Compound	Case	Functional	Remark	Passivation ΔE referenced to molecular N2 and H2, midgap Fermi level of GaN, negative if exothermic [eV]	ΔE_pass for NH3 → 1/2 H2 passivation (exothermic < 0), EF at midgap of GaN [eV]
a Ga dangling bond (backed by three N) with added NH2 near the interface of Si3N4 on the polar faces of GaN	0.6 Å into the GaN from interface 1, the Ga face, (0001), of GaN against Si3N4	DFT (r2SCAN)	one site in one model; the site was built around H, so may be tight; a lower structure may be missing; its depth differs with its charge; not checked against measurements	-0.57	0.41